DFT results

compound, case, functional, remark, ⁶⁷Zn C_Q [MHz], quadrupole asymmetry parameter η
"InGaZnO₄ (amorphous, low density, 4.75 g/cm³)", "Zn atom (bonded to 4 O; 3.79 Å from the defect) at an O vacancy holding one H (charge -1; as H on metal; the missing O was bonded to 1 In, 1 Ga and 1 Zn; nearest metals Zn at 1.6 Å, Ga at 2.0 Å, In at 2.5 Å, Ga at 3.2 Å and Zn at 3.7 Å)", r2SCAN meta-GGA, "such values missed their lab check; a learned potential made the glass; metals trap two of the electrons, and in HSE06 such forms are almost never as stable as charge +1", -10.5, 0.29